First-principles data

According to r2SCAN+rVV10, the band of the rock of CH3 bonded to N (mixed with the rock of CH3 bonded to C; rock of CH2 bonded to C and N; the lower in wavenumber of 2 such; 4 modes per cell) at the reacting site before the step (O)2Hf(NEtMe)2* + H2O → (O)2Hf(NEtMe)(OH)* + HNEtMe (earlier: Hf(NEtMe)4 binds at O-H and loses NEtMe as HNEtMe, then the grafted group loses NEtMe as HNEtMe to another O-H) on a-SiO2 (4.1 OH/nm²) (cell covering 1.5 square nanometres) (remark: such values missed their lab check in r2SCAN+rVV10; one small patch, and a learned potential made the glass) has an intensity-weighted band centre (harmonic) of 1140 cm^-1 and a harmonic wavenumber after deuteration (H → D) of 914 cm^-1.